Computed values

| crystal | symmetry | case | method | work function [eV] |
|---|---|---|---|---|
| Ti2AgBe2 | P4/mbm | (201) surface | r2SCAN | 4.42 |
| Y2Mo3Si4 | P21/c | (30-2) surface | r2SCAN | 3.71 |
| LaPt3Ga2 | P6/mmm | (20-21) surface | r2SCAN | 3.91 |
| SrAl5(10-10) slab | P6/mmm | - | r2SCAN+rVV10 | 3.05 |
| ThMn2Si2(001) slab | I4/mmm | - | r2SCAN | 2.76 |
| Ni3Zn(221) slab | Pm-3m | - | r2SCAN | 4.59 |
| Pr3Al4Si6 | P-3m1 | (10-15) surface | r2SCAN | 4.07 |
| Sc8CN3 | R-3m | (0001) surface | r2SCAN+rVV10 | 4.48 |
| Nd3B2N4(101) slab | Immm | - | PBEsol | 2.51 |
| RuIr3 | I4/mmm | (111) surface | r2SCAN | 5.02 |
| Ti5VRh6(001) slab | Immm | - | LDA | 4.56 |
| ZrAl2Ge(101) slab | I4/mmm | - | PBEsol | 4.28 |
| CaAu2P4(001) slab | Fddd | - | r2SCAN | 2.92 |
| ZrFe2Si2(116) slab | I4/mmm | nonmagnetic calculation | r2SCAN | 4.35 |
| Nb4MoSb4(120) slab | I4/m | - | r2SCAN | 4.57 |
| TaVB4(10-12) slab | P6/mmm | - | r2SCAN+rVV10 | 4.63 |
| Ru2VIn(100) slab | Fm-3m | - | r2SCAN | 3.71 |
| ThFe3Al2(10-10) slab | P6/mmm | - | r2SCAN | 3.58 |
| CoIn8(10-10) slab | P-62m | - | r2SCAN | 4.11 |
| Hf3SiN(130) slab | Cmcm | - | r2SCAN | 3.91 |
| Ni2CrSe4(101) slab | C2/m | - | r2SCAN | 5.43 |
| Lu2Co2Al(001) slab | Immm | - | r2SCAN | 2.51 |
| Pt2BiSb(11-20) slab | P-6m2 | - | r2SCAN+rVV10 | 4.57 |
| CuGeAs2 | I-42d | (001) surface | r2SCAN | 4.99 |